RuAl (CsCl prototype), Σ5 (210)[001] symmetric tilt GB, Ti on Al site, substituting for Al 3.5 Å from the boundary plane, one solute atom per 1.19 nm²; r2SCAN (remark: not checked against measurements); impurity segregation energy with respect to a substitutional lattice site in bulk RuAl (negative if bound): 0.08 eV
W_Ru substitutional defect at the coincidence interface between RuAl(110) and O-terminated SiO2(0001) (α-quartz), one solute atom per 1.26 nm², matched at 10:6 surface cells, rotated by 0°, SiO2 strained by 1.1% and -1%; RPBE (remark: not checked against measurements; an idealized interface, with no sites tried inside the SiO2; the partner has distorted; the host has moments that may be an artifact; the interface was relaxed in a higher electronic state); segregation energy at the most stable site, relative to a substitutional site in bulk RuAl (negative = favorable segregation): -2.35 eV